Simulation summary

Within r2SCAN on HSE06 geometries, V_O–F_O in hexagonal lanthana (charge -2, spin 3/2, on the O site with 6 La at a mean 2.73 Å and the O site with 4 La at a mean 2.39 Å, about Cs symmetry, nucleus: La with 6 O at 2.40 to 3.05 Å, 3.76 Å from the atom with the most spin) (remark: hardly checked against measurements for such a metal; the ground state is unsure; the orbital term is left out, and may be large; the isotropic part lacks core polarization) is found to have an isotropic part of the ¹³⁹La hyperfine tensor of 55.7 MHz and a lanthanum-139 axial hyperfine parameter b (with A∥ = a + 2b) of -2.62 MHz.